Simulation summary

Q: What does DFT-r2SCAN give for the Al_Cu-N_i pair in Cu in Fm3̄m (108-site supercell, pair separation 3.23 Å, 3 common host neighbors, N coordinated by 6 Cu) (remark: not checked against measurements)?
A: The binding energy of the complex (positive if association is favoured) is -0.068 eV.